Calculated properties

r²SCAN with spin–orbit coupling run on SrLaAuS3 (space group Cmcm) finished: valence spin splitting = 0.00 meV, valence spin splitting coefficient α = 0.00 eV Å, conduction spin splitting = 0.00 meV, conduction spin splitting coefficient α = 0.00 eV Å
r²SCAN with spin–orbit coupling run on C₁₀H₁₀O₄ (space group #14) finished: valence spin splitting = 0.00 meV, valence spin splitting coefficient α = 0.00 eV Å, conduction spin splitting = 0.00 meV, conduction spin splitting coefficient α = 0.00 eV Å